We ran PBEsol ΔSCF on r2SCAN+rVV10 geometries on a C atom (in C9H17HfN2O3; bonded to H, 2 C and Hf; one of 5 alike) of the adsorbed product of the step O-Hf(C5H5)(NMe2)2* + O3 → O-Hf(C5H5)(NMe2)(NMeCH2-OOOH)* (earlier: HfCp(NMe2)3 binds at O-H and loses NMe2 as HNMe2) on SiO2(101) (α-cristobalite, single SiOH: 4.9 nm⁻²) (coverage 0.61 per nm²) (remark: not checked against measurements; the product may have lower forms) and found that its C 1s binding energy shift relative to C bonded to H, 2 C and Hf in gas-phase HfCp(NMe2)3 is 0.33 eV.